Calculated properties

Formula  Case  Theory  Remark  ¹⁷O QCC (C_Q) [MHz]
amorphous In-Ga-Zn oxide (In:Ga:Zn = 1:3:6)  O atom (bonded to 2 Ga and 1 Zn; 2.90 Å from the defect) at an O vacancy holding one H (charge +1; as H on metal; the missing O was bonded to 2 Ga and 1 Zn; nearest metals Ga at 1.8 Å, Ga at 1.8 Å, Zn at 2.6 Å, Zn at 3.2 Å and Ga at 3.4 Å)  LAK on r2SCAN geometries  such values missed their lab check; a learned potential made the glass  4.68